cesium rubidium aluminum sulfide (CsRbAl$_2$S$_4$) (space group C2) (uniaxial strain ε = -3% along [010]) was studied in mBJ, where its computed E$_g$^dir equals 5.228 eV. Within HSE06 hybrid DFT, Mg$_5$Hg$_2$S$_6$Se (space group Imm2) is found to have a computed E$_g$^dir of 1.765 eV. Within r2SCAN meta-GGA, BaMnWO6 (space group P312) (-1% uniaxial strain along [11-20]) is found to have a mean atomic volume of 14.4 Å³ per atom. Within DFT (PBEsol), intermetallic TiZr$_2$Pt (space group Ama2) is found to have a bulk modulus B$_0$ of 150 GPa.